DFT results

NiGeO₂ in P1, #1 | r²SCAN+U | calculated density 5.40 g/cc
Cu3Ga2VO6 in Cmcm | r²SCAN+U | calculated density 5.94 g/cc | ΔE vs. competing phases 14 meV atom⁻¹
MoTc₆Ge in P4/mmm, #123 | DFT (r2SCAN) | calculated density 10.85 g/cc | cohesive energy E_c 5.84 eV per atom | DOS at the Fermi level 0.603 per eV per atom
SrOs₃RhB₄ in Pc, #7 | DFT (r2SCAN) | calculated density 11.54 g/cc | ΔE vs. competing phases 38 meV atom⁻¹ | cohesive energy E_c 6.57 eV per atom | DOS at the Fermi level 0.61 per eV per atom
Pd3S in R32 | DFT (r2SCAN) | calculated density 8.51 g/cc | ΔE vs. competing phases 194 meV atom⁻¹ | cohesive energy E_c 3.89 eV per atom | DOS at the Fermi level 0.70 per eV per atom; vs measured: Pd3S (Ama2): density 9.57 g/cm³ (single crystal, calculated from measured cell, X-ray)
TiNi4Be8 in I4/mmm | DFT (r2SCAN) | calculated density 4.87 g/cc | ΔE vs. competing phases 102 meV atom⁻¹ | cohesive energy E_c 4.42 eV per atom | DOS at the Fermi level 0.54 per eV per atom
LuCuO₃ in P6₃cm, #185 | r²SCAN+U+rVV10 | calculated density 8.22 g/cc | ΔE vs. competing phases 89 meV atom⁻¹ | DOS at the Fermi level 0.10 per eV per atom
NaMg₂AlSe₄ in Pmn2₁, #31 | DFT (r2SCAN) | calculated density 3.25 g/cc | ΔE vs. competing phases 9 meV atom⁻¹ | cohesive energy E_c 3.62 eV per atom
Li₂B in Cmcm, #63 | rev-vdW-DF2 | calculated density 0.99 g/cc | ΔE vs. competing phases 81 meV atom⁻¹ | DOS at the Fermi level 0.26 per eV per atom
Fr₂Rb₂Se in R-3m, #166 | DFT (r2SCAN) | calculated density 3.29 g/cc | DOS at the Fermi level 0.495 per eV per atom
CaNi₂O₃(O₂) in Pmmn, #59 | r²SCAN+U | calculated density 3.84 g/cc | ΔE vs. competing phases 124 meV atom⁻¹
MnNi2Al3 in P4/mmm | DFT (r2SCAN) | calculated density 5.64 g/cc | ΔE vs. competing phases 8 meV atom⁻¹ | cohesive energy E_c 4.44 eV per atom | DOS at the Fermi level 0.42 per eV per atom